Calculated properties

At the HSE06 on r²SCAN geometries level, interstitial H (charge 0; as H on metal; nearest metals In at 2.3 Å, In at 2.5 Å, In at 2.6 Å, Ga at 2.7 Å and In at 2.8 Å) in amorphous InGaZnO4 of low density (4.75 g/cm³) (remark: not checked against measurements; a learned potential made the glass; the structure isn't a minimum in HSE06; this form is never the stable one in HSE06) shows a root-mean-square width of the entire electron spin resonance spectrum arising from indium, gallium and hydrogen hyperfine interactions of 34.5 mT, a standard deviation of the complete electron paramagnetic resonance line shape from hyperfine coupling to all indium, gallium and hydrogen nuclei but the single largest contributor of 27.3 mT and a spin participation ratio (as a fraction of a cell of about 170 atoms) of 0.023.
At the LAK on r²SCAN geometries level, an O vacancy holding one H (charge 0; as H on metal; the missing O was bonded to 1 Ga and 3 Zn; nearest metals Zn at 1.7 Å, Ga at 1.8 Å, Zn at 2.0 Å, In at 3.2 Å and Ga at 3.5 Å) in a-In–Ga–Zn–O with cation ratio In:Ga:Zn = 3:2:1 (remark: not checked against measurements; a learned potential made the glass; this form is never the stable one in HSE06) shows a root-mean-square width of the entire electron spin resonance spectrum arising from indium, gallium and hydrogen hyperfine interactions of 67.9 mT, a standard deviation of the complete electron paramagnetic resonance line shape from hyperfine coupling to all indium, gallium and hydrogen nuclei but the single largest contributor of 6.8 mT and a spin participation ratio (as a fraction of a cell of about 170 atoms) of 0.041.
At the LAK on r²SCAN geometries level, an O vacancy (charge +1; the missing O was bonded to 3 Ga; nearest metals Ga at 1.6 Å, Ga at 1.9 Å, Ga at 2.3 Å, Ga at 3.0 Å and Ga at 3.7 Å) in amorphous Ga2O3 (remark: not checked against measurements; a learned potential made the glass; this form is never the stable one in HSE06) shows a root-mean-square width of the entire electron spin resonance spectrum arising from indium, gallium and hydrogen hyperfine interactions of 84.8 mT, a standard deviation of the complete electron paramagnetic resonance line shape from hyperfine coupling to all indium, gallium and hydrogen nuclei but the single largest contributor of 13.7 mT and a spin participation ratio (as a fraction of a cell of about 180 atoms) of 0.035.
According to LAK on r²SCAN geometries, an O vacancy (charge +1; the missing O was bonded to 1 In, 2 Ga and 1 Zn; nearest metals Ga at 1.7 Å, Zn at 2.2 Å, In at 2.6 Å, Ga at 2.8 Å and Ga at 3.1 Å) in a-In–Ga–Zn–O with cation ratio In:Ga:Zn = 1:3:6 (remark: not checked against measurements; a learned potential made the glass; this form is never the stable one in HSE06) has a root-mean-square width of the entire electron spin resonance spectrum arising from indium, gallium and hydrogen hyperfine interactions of 95.5 mT, a standard deviation of the complete electron paramagnetic resonance line shape from hyperfine coupling to all indium, gallium and hydrogen nuclei but the single largest contributor of 6.6 mT and a spin participation ratio (as a fraction of a cell of about 150 atoms) of 0.043.
According to HSE06 on r²SCAN geometries, an O vacancy holding two H (charge +1; as two H on metals; the missing O was bonded to 2 In and 2 Zn; nearest metals Zn at 1.9 Å, In at 2.1 Å, In at 2.3 Å, Zn at 3.0 Å and Zn at 3.4 Å) in amorphous indium zinc oxide with an atomic In:Zn ratio of 1:2 (remark: not checked against measurements; a learned potential made the glass; this form is never the stable one in HSE06) has a root-mean-square width of the entire electron spin resonance spectrum arising from indium, gallium and hydrogen hyperfine interactions of 17.3 mT, a standard deviation of the complete electron paramagnetic resonance line shape from hyperfine coupling to all indium, gallium and hydrogen nuclei but the single largest contributor of 7.3 mT and a spin participation ratio (as a fraction of a cell of about 160 atoms) of 0.045.
According to LAK on r²SCAN geometries, an O vacancy (charge +1; the missing O was bonded to 1 In, 1 Ga and 2 Zn; nearest metals Ga at 1.8 Å, Zn at 2.0 Å, In at 2.5 Å, Zn at 2.6 Å and Ga at 3.2 Å) in a-In–Ga–Zn–O with cation ratio In:Ga:Zn = 1:1:4 (remark: not checked against measurements; a learned potential made the glass; this form is never the stable one in HSE06) has a root-mean-square width of the entire electron spin resonance spectrum arising from indium, gallium and hydrogen hyperfine interactions of 61.8 mT, a standard deviation of the complete electron paramagnetic resonance line shape from hyperfine coupling to all indium, gallium and hydrogen nuclei but the single largest contributor of 5.1 mT and a spin participation ratio (as a fraction of a cell of about 160 atoms) of 0.054.
At the HSE06 on r²SCAN geometries level, an O vacancy (charge +1; the missing O was bonded to 3 In; nearest metals In at 2.0 Å, In at 2.1 Å, In at 2.5 Å, Zn at 3.4 Å and Ga at 3.5 Å) in a-In–Ga–Zn–O with cation ratio In:Ga:Zn = 2:3:1 (remark: not checked against measurements; a learned potential made the glass; this form is never the stable one in HSE06) shows a root-mean-square width of the entire electron spin resonance spectrum arising from indium, gallium and hydrogen hyperfine interactions of 294.9 mT, a standard deviation of the complete electron paramagnetic resonance line shape from hyperfine coupling to all indium, gallium and hydrogen nuclei but the single largest contributor of 101.4 mT and a spin participation ratio (as a fraction of a cell of about 170 atoms) of 0.047.